{"compound": "Ag5Cu4", "space_group": "P31m", "system": "(10-10) surface, 16.5 Å film", "method": "N12", "work function [eV]": 3.9}
{"compound": "monoclinic RhAu₃Cu₄ (100) surface", "space_group": "C2/m, no. 12", "system": "4.0 Å thick film", "method": "DFT (r2SCAN)", "work function [eV]": 5.1}